| compound | system | method | remark | shortest O–Mo bond length between adsorbate and surface [Å] | C-H bond length of the adsorbed species [Å] | C-O bond length of the adsorbed species [Å] |
|---|---|---|---|---|---|---|
| CH3O adsorbed on Mo(110) precovered with 8.9 Cl per nm² | 1.12 nm² cell | rev-vdW-DF2 | the layer rearranges into a higher form than its reference, and a lower one may exist | 2.14 | 1.10 | 1.45 |